Compound  Space group  Functional  Remark  Alloy formation enthalpy from the P4/mmm parent compounds LaAg2AlIn and LaAg2CdIn [meV per atom]
tetragonal Ag4AlCdIn2La2  P4mm, tetragonal  revTPSS  doubtful: it includes the strain energy of another functional's geometry  2.713